DFT results

HSE06+BSE run on LaFClI in R3m, no. 160, +1.5% biaxial strain in (0001), no Poisson relaxation (remark: doubtful) finished: binding energy Eb of the lowest-energy direct exciton = 1.007 eV, optical gap (lowest bright exciton) = 3.362 eV, RI at 589 nm (incl. excitons) = 2.064